* Mn3Pd7 [C2/m], (100) surface, 6.8 Å film: HSE06 (remark: not the ground state) DOS near E_F (about ±0.2 eV) 0.405 states/eV per atom, spin polarisation near the Fermi level -37.48 %, max. atomic spin moment m_s 4.500 Bohr magnetons
* AlWO4 [C2/m]: r2SCAN+rVV10 calculated width of the largest electronic gap close to E_F 1.406 eV, calculated energy separation between the highest filled and lowest empty states 1.406 eV
* MoW3TaN5 [P3m1], Cl_N (site 1 of 5), substitution level 1/20: PBEsol substitution energy 5.2 eV
* AsP3 [R3], neutral As_P, supercell size: 36 atoms: HSE06 calculated width of the largest electronic gap close to E_F 1.742 eV, calculated energy separation between the highest filled and lowest empty states 1.742 eV
* SnPtTe4 [P2/m]: SG4 atomic volume 26 Å3/atom
* Mg2ZnS2Se [Cmc21], Cu substituting for Zn, 1 in 8: HSE06 cell parameter a 12.04 Å, lattice parameter b 7.001 Å, cell length c 6.503 Å, average of the 4 shortest interatomic distances from the doping site 2.384 Å, change in cell volume per atom -0.249 %
* Ag5Pd2La4(001) surface [P2/m], 8.9 Å thick: r2SCAN+SOC work function 3.7 eV
* Ga2Y4N, (001)-oriented film, roughly 15 angstroms thick, using the ordered phase's crystallographic axes, outermost yttrium atoms replaced by scandium: HSE06 DOS near E_F (about ±0.2 eV) 0.468 states/eV per atom
* TiHfSi(010) surface [Pnma], 3.6 Å thick: HSE06 (remark: doubtful: it includes the strain energy of another functional's geometry) surface energy σ 2.4 J/m²
* Au2Zr, (110)-oriented film, about 10 Å thick, with silver in place of the outermost gold: WC DOS near E_F (about ±0.2 eV) 0.755 states/eV per atom
* ZnTa2O6 [P42/mnm]: HSE06 E_form -2.7 eV atom⁻¹
* Ta3NbO6 [P-1]: HSE06 atomic volume 14 Å3/atom
* ordered PbS0.2Te0.2Se0.6 [Imm2]: SevenNet-l3i5 (machine-learned potential) atomic volume 31 Å3/atom
* ordered Sr0.2Ca0.8S(100) surface [C2/m], 11.6 Å thick: HISS electron affinity χ 2.8 eV
* chalcopyrite AgGaS2 [I-42d], Pt substituting for Ag, 12.5% Pt: PBEsol (remark: doubtful: the moment doesn't fit the electron count, so bands are partly filled on this k-mesh) total magnetic moment per cell 0.852 Bohr magnetons, max. atomic spin moment m_s 0.365 Bohr magnetons
* TmS [Fm-3m], (001) surface, 5.5 Å film: PBEsol mean distance to the closest neighbouring atom 2.714 Å, film thickness (nucleus to nucleus) 2.924 Å, minimum interatomic distance 2.714 Å